DFT results

HISS gives Ta3CN2 [P-62m] a DOS within ~0.2 eV of EF of 0.418 states/eV per atom.
hybrid DFT (HSE06) predicts that LiFeHf2O6 [R3] (at the lattice parameters of LiFeTi2O6) has an average distance from each atom to its closest neighbor of 1.939 Å.